| crystal | symmetry | system | method | remark | result |
|---|---|---|---|---|---|
| AuTl2 | I4/mcm | neutral Au vacancy, 24-atom cell, Tl-rich | PBEsol | - | ΔE_f 0.29 eV |
| Al1 In1 N2 | P3m1, trigonal | v_Al (q = 0) center, 36-atom supercell, elemental reference states | PBE | doubtful: it includes the strain energy of another functional's geometry | ΔE_f 8.39 eV |
| Ti4MoN5 | C2/m | neutral Ti vacancy (site 1 of 2), 30-atom cell | PBEsol | - | DOS near E_F (about ±0.4 eV) 0.360 states/eV per atom |
| In3 La1 | Pm-3m, cubic | (111)-oriented surface, 10.9 Å thick | SevenNet-l3i5 (machine-learned potential) | - | surface energy γ 0.43 J/m² |